Compound; Case; Method; Remark; Net spin moment (charge state +1) [μB]; Length of the C atom's shortest bond, to C (charge state +1) [Å]; Intrinsic atomic orbital (IAO) charge of the C atom (charge state +1) [e]; Largest Hirshfeld spin of one atom, on C (charge state +1) [μB]
near-interface C_Si centre for SiO2 on the polar faces of 4H-SiC, interface model 3; 1.6 Å deep in 4H-SiC from interface 2, SiO2 on the (000-1) C face, 4-fold C-coordinated site; HSE06; one site in one model; 1; 1.554; 0.02; 0.25